Computed values

Within DFT-LDA, a free-standing 2D crystal of TlGaSSe (space group P3m1) (layer count 1) is found to have a cleavage energy of 0.19 J/m².
ZnSiPAs(010) surface (space group Cc) (film thickness 11.6 Å) was studied in DFT (PBEsol), where its surface energy equals 0.85 J/m².
Within DFT (PBEsol), B20 cobalt monogermanide(001) surface (film thickness 4.6 Å) (remark: doubtful: it includes the strain energy of another functional's geometry) is found to have a surface energy of 1.55 J/m².
The (110) surface of TaWMo2 (space group Fm-3m) (9.0 Å film) was studied in r2SCAN+SOC (remark: doubtful), where its density of states within about 0.2 eV of the Fermi level equals 0.640 states/eV per atom.
The (10-11) surface of 3R-CaSi2 (space group R-3m) (19.4 Å film) was studied in r2SCAN meta-GGA, where its work function equals 3.95 eV.
Within DFT (PBEsol), hexagonal lanthanum(III) chloride(0001) surface (space group P63/m) (film thickness 6.5 Å) is found to have a surface energy of 0.44 J/m².
In2Al3P2As3(11-20) surface (space group R3m) (film thickness 4.1 Å) was studied in DFT (PBE), where its mean distance to the nearest neighbour equals 2.414 Å, its distance between the film's outermost nuclei equals 2.944 Å and its shortest distance between two atoms equals 2.307 Å.
Within r2SCAN meta-GGA, the neutral V_S defect (next to 1 Nb and 2 W) in a sheet of NbWS4 (calculated in a cell of 36 atoms) is found to have a density of states within about 0.4 eV of the Fermi level of 0.352 states/eV per atom.
The neutral v_Si defect (site 2 of 3) in VSi3C4 (space group P3m1) (calculated in a cell of 32 atoms) was studied in DFT (PBE), where its density of states within about 0.4 eV of the Fermi level equals 0.305 states/eV per atom, its spin polarisation near the Fermi level equals 14.82 %, its net spin moment of the cell equals 1.908 μB and its largest spin moment on one atom equals 0.339 μB.
Within DFT-LDA, Mg5Au(10-10) surface (space group R32) (film thickness 4.6 Å) is found to have a work function of 3.03 eV.
Within DFT (PBE), the (0001) surface of TaGe2 (space group P6222) (4.5 Å film) (remark: doubtful: it includes the strain energy of another functional's geometry) is found to have a surface energy of 1.56 J/m².
Within PET-OMat-S (machine-learned potential), Nb4V2C3N3 (space group C2/m) is found to have a bulk modulus of 269 GPa.
Within DFT (PBEsol), Sc2AlN3(100) surface (space group Cmc21) (film thickness 10.6 Å) is found to have a theoretical smallest direct gap of 0.914 eV.
Within DFT (PBEsol), Zn substituting for Ga (site 1 of 2) in InGa2As3 (space group P21) (1 in 8) (remark: doubtful) is found to have a substitution energy of 0.60 eV.
Within r2SCAN meta-GGA, LaIrP (space group I41md) is found to have a density of states within about 0.2 eV of the Fermi level of 0.583 states/eV per atom.
The neutral Nb_Y defect (site 2 of 2) in Y2TaNbO8 (space group C2) (calculated in a cell of 24 atoms) was studied in DFT (PBE) (remark: doubtful), where its largest spin moment on one atom equals 1.307 μB.
Ta2CoNiSi2 (space group R3m) was studied in DFT (PBEsol), where its density of states within about 0.4 eV of the Fermi level equals 0.479 states/eV per atom.
Mg2Ag (space group I4/mmm) was studied in r2SCAN meta-GGA (remark: doubtful: the k-mesh, or the interpolation on it, may be too coarse), where its lattice constant a equals 3.375 Å and its lattice constant c equals 10.13 Å.
In experiments on Ag (phase not stated), the band gap is 0 eV (a metal, no gap). Ag (elemental silver) (space group R-3m) was studied in vdW-DF-cx, where its theoretical band gap equals 0.00 eV.
The As_Se defect (next to 3 Bi) in MnBi2Se2Te2 (space group P1) (1/8 substitution) was studied in PBE+D3(BJ) (remark: doubtful: the moment doesn't fit the electron count, so bands are partly filled on this k-mesh), where its net spin moment of the cell equals 0.666 μB and its largest spin moment on one atom equals 4.094 μB.
Within DFT (PBEsol), CdZn4Te5(100) surface (space group I-4m2) (film thickness 4.4 Å) is found to have an ionization energy of 5.37 eV.
Within DFT (PBE), zincblende SiSn(110) surface (H-passivated thin film, t = 6.4 Å) is found to have an electron affinity of 3.23 eV.
The Fe_Ga defect (site 1 of 2) in InGa2Al3N6 (space group P3m1) (1/6 substitution) was studied in DFT (PBEsol), where its lattice constant a equals 3.203 Å, its lattice constant c equals 15.61 Å, its mean distance from the doped site to its 4 nearest neighbours equals 1.960 Å and its change in volume per atom equals 0.062 %.
bcc iron(111) surface (film thickness 5.6 Å) was studied in RPBE, where its density of states within about 0.2 eV of the Fermi level equals 1.484 states/eV per atom, its spin polarisation near the Fermi level equals 0.49 % and its largest spin moment on one atom equals 2.707 μB.
NiAs-type platinum monobismuthide(11-20) surface (film thickness 4.4 Å) was studied in r2SCAN meta-GGA, where its work function equals 3.63 eV.
Within rev-vdW-DF2, WMoS2Te2 (space group P-6m2) is found to have a lattice constant a of 3.344 Å and a lattice constant c of 13.20 Å.
Within PET-MAD-S 1.6 (machine-learned potential), the (11-20) surface of Ti4SiPd (space group P-6m2) (4.5 Å film) is found to have a surface energy of 1.79 J/m².
Within DFT (PBEsol), the Cl_O defect (next to 4 Zn) in CdZn2O3 (space group P63mc) (1/18 substitution) is found to have a lattice constant a of 3.360 Å, a lattice constant c of 16.74 Å, a mean distance from the doped site to its 4 nearest neighbours of 2.450 Å and a change in volume per atom of 3.312 %.
Within DFT (PBE), Mo4Re(100) surface (space group C2/m) (film thickness 19.1 Å) (remark: doubtful: it includes the strain energy of another functional's geometry) is found to have a surface energy of 2.97 J/m².
The (001) surface of wolframite-type ScTaO4 (space group P2/c) (10.3 Å film) was studied in SevenNet-0+D3(BJ) (machine-learned potential), where its surface energy equals 1.55 J/m².
AgAl(11-20) surface (space group R-3m) (film thickness 4.4 Å) was studied in EAM (force field), where its surface energy equals 1.18 J/m².
The Cd_Ga defect in beta-gallium(II) sulfide (space group P63/mmc) (biaxial ε∥ = -2.25% on (0001), doping level 1/16) was studied in PBE+D3(BJ) (remark: doubtful), where its lattice constant c equals 15.47 Å.